First-principles data

At the r2SCAN meta-GGA level, Cs3P6N11 in P4132 shows a √⟨u²⟩ per Cartesian component for Cs at 298 K of 0.121 angstrom, a √⟨u²⟩ per Cartesian component for P at 298 K of 0.060 angstrom and a √⟨u²⟩ per Cartesian component for N at 298 K of 0.076 angstrom.

According to r2SCAN+rVV10, Sr4Te3Se in P2/c has a √⟨u²⟩ per Cartesian component for Sr at 298 K of 0.107 angstrom, a √⟨u²⟩ per Cartesian component for Te at 298 K of 0.103 angstrom and a √⟨u²⟩ per Cartesian component for Se at 298 K of 0.105 angstrom.

According to r2SCAN meta-GGA, SrSF in Cmce has a √⟨u²⟩ per Cartesian component for Sr at 298 K of 0.093 angstrom, a √⟨u²⟩ per Cartesian component for S at 298 K of 0.104 angstrom and a √⟨u²⟩ per Cartesian component for F at 298 K of 0.108 angstrom.

At the r2SCAN meta-GGA level, rhombohedral boron carbide shows a √⟨u²⟩ per Cartesian component for B at 298 K of 0.056 angstrom and a √⟨u²⟩ per Cartesian component for C at 298 K of 0.056 angstrom.

According to r2SCAN+rVV10, HoNaSe2 in R-3m has a √⟨u²⟩ per Cartesian component for Na at 298 K of 0.133 angstrom, a √⟨u²⟩ per Cartesian component for Ho at 298 K of 0.090 angstrom and a √⟨u²⟩ per Cartesian component for Se at 298 K of 0.091 angstrom.

At the r2SCAN meta-GGA level, triiron silicide (Fe3Si) in Fm-3m shows a √⟨u²⟩ per Cartesian component for Fe at 298 K of 0.078 angstrom and a √⟨u²⟩ per Cartesian component for Si at 298 K of 0.091 angstrom.

According to r2SCAN meta-GGA, AlNaK2H6 in Fm-3m has a √⟨u²⟩ per Cartesian component for K at 298 K of 0.126 angstrom, a √⟨u²⟩ per Cartesian component for Na at 298 K of 0.121 angstrom, a √⟨u²⟩ per Cartesian component for Al at 298 K of 0.095 angstrom and a √⟨u²⟩ per Cartesian component for H at 298 K of 0.172 angstrom.

At the r2SCAN+U level, Fe2Sr3O7 in I4/mmm shows a √⟨u²⟩ per Cartesian component for Sr at 298 K of 0.074 angstrom, a √⟨u²⟩ per Cartesian component for Fe at 298 K of 0.056 angstrom and a √⟨u²⟩ per Cartesian component for O at 298 K of 0.085 angstrom.

At the r2SCAN meta-GGA level, chalcopyrite-type zinc germanium phosphide shows a √⟨u²⟩ per Cartesian component for Zn at 298 K of 0.093 angstrom, a √⟨u²⟩ per Cartesian component for Ge at 298 K of 0.078 angstrom and a √⟨u²⟩ per Cartesian component for P at 298 K of 0.080 angstrom.

At the r2SCAN+rVV10 level, AuSrBaAs in F-43m shows a √⟨u²⟩ per Cartesian component for Ba at 298 K of 0.110 angstrom, a √⟨u²⟩ per Cartesian component for Sr at 298 K of 0.117 angstrom, a √⟨u²⟩ per Cartesian component for Au at 298 K of 0.144 angstrom and a √⟨u²⟩ per Cartesian component for As at 298 K of 0.108 angstrom.

At the r2SCAN+U level, NbCrSr2O6 in C2/m shows a √⟨u²⟩ per Cartesian component for Sr at 298 K of 0.083 angstrom, a √⟨u²⟩ per Cartesian component for Cr at 298 K of 0.052 angstrom, a √⟨u²⟩ per Cartesian component for Nb at 298 K of 0.053 angstrom and a √⟨u²⟩ per Cartesian component for O at 298 K of 0.089 angstrom.

At the r2SCAN meta-GGA level, GaV3C in Cmcm shows a √⟨u²⟩ per Cartesian component for V at 298 K of 0.064 angstrom, a √⟨u²⟩ per Cartesian component for Ga at 298 K of 0.068 angstrom and a √⟨u²⟩ per Cartesian component for C at 298 K of 0.065 angstrom.

According to r2SCAN+rVV10, Hg3Te2Br2 in I2_13 has a √⟨u²⟩ per Cartesian component for Hg at 298 K of 0.221 angstrom, a √⟨u²⟩ per Cartesian component for Te at 298 K of 0.173 angstrom and a √⟨u²⟩ per Cartesian component for Br at 298 K of 0.182 angstrom.

At the r2SCAN+U level, Ta2TiO6 in P4_2/mnm shows a √⟨u²⟩ per Cartesian component for Ti at 298 K of 0.066 angstrom, a √⟨u²⟩ per Cartesian component for Ta at 298 K of 0.067 angstrom and a √⟨u²⟩ per Cartesian component for O at 298 K of 0.078 angstrom.

According to r2SCAN+U, LiFePO4 in Pnma has a √⟨u²⟩ per Cartesian component for Li at 298 K of 0.131 angstrom, a √⟨u²⟩ per Cartesian component for Fe at 298 K of 0.076 angstrom, a √⟨u²⟩ per Cartesian component for P at 298 K of 0.067 angstrom and a √⟨u²⟩ per Cartesian component for O at 298 K of 0.087 angstrom.

At the r2SCAN meta-GGA level, SrNa2P4O12 in P4/nbm shows a √⟨u²⟩ per Cartesian component for Na at 298 K of 0.149 angstrom, a √⟨u²⟩ per Cartesian component for Sr at 298 K of 0.082 angstrom, a √⟨u²⟩ per Cartesian component for P at 298 K of 0.077 angstrom and a √⟨u²⟩ per Cartesian component for O at 298 K of 0.098 angstrom.

According to r2SCAN+U, Ni3CaCs4F12 in R-3m has a √⟨u²⟩ per Cartesian component for Cs at 298 K of 0.117 angstrom, a √⟨u²⟩ per Cartesian component for Ca at 298 K of 0.086 angstrom, a √⟨u²⟩ per Cartesian component for Ni at 298 K of 0.087 angstrom and a √⟨u²⟩ per Cartesian component for F at 298 K of 0.117 angstrom.

According to r2SCAN meta-GGA, indium fluoride (InF3) in R-3c has a √⟨u²⟩ per Cartesian component for In at 298 K of 0.097 angstrom and a √⟨u²⟩ per Cartesian component for F at 298 K of 0.133 angstrom.

At the r2SCAN+rVV10 level, Ba2CsBr5 in P2_1/c shows a √⟨u²⟩ per Cartesian component for Cs at 298 K of 0.165 angstrom, a √⟨u²⟩ per Cartesian component for Ba at 298 K of 0.134 angstrom and a √⟨u²⟩ per Cartesian component for Br at 298 K of 0.152 angstrom.

At the r2SCAN meta-GGA level, rhombohedral Al4C3 in R-3m shows a √⟨u²⟩ per Cartesian component for Al at 298 K of 0.063 angstrom and a √⟨u²⟩ per Cartesian component for C at 298 K of 0.062 angstrom.

At the r2SCAN+rVV10 level, ZrRb2As2S6 in P-3 shows a √⟨u²⟩ per Cartesian component for Rb at 298 K of 0.166 angstrom, a √⟨u²⟩ per Cartesian component for Zr at 298 K of 0.109 angstrom, a √⟨u²⟩ per Cartesian component for As at 298 K of 0.120 angstrom and a √⟨u²⟩ per Cartesian component for S at 298 K of 0.142 angstrom.

According to r2SCAN meta-GGA, Be2SeS in P-4m2 has a √⟨u²⟩ per Cartesian component for Be at 298 K of 0.087 angstrom, a √⟨u²⟩ per Cartesian component for Se at 298 K of 0.071 angstrom and a √⟨u²⟩ per Cartesian component for S at 298 K of 0.073 angstrom.

At the r2SCAN+rVV10 level, GaBa2LiS4 in P2_1/m shows a √⟨u²⟩ per Cartesian component for Li at 298 K of 0.133 angstrom, a √⟨u²⟩ per Cartesian component for Ba at 298 K of 0.114 angstrom, a √⟨u²⟩ per Cartesian component for Ga at 298 K of 0.095 angstrom and a √⟨u²⟩ per Cartesian component for S at 298 K of 0.119 angstrom.

At the r2SCAN meta-GGA level, LaNi2AsN in Cmcm shows a √⟨u²⟩ per Cartesian component for La at 298 K of 0.068 angstrom, a √⟨u²⟩ per Cartesian component for Ni at 298 K of 0.078 angstrom, a √⟨u²⟩ per Cartesian component for As at 298 K of 0.067 angstrom and a √⟨u²⟩ per Cartesian component for N at 298 K of 0.082 angstrom.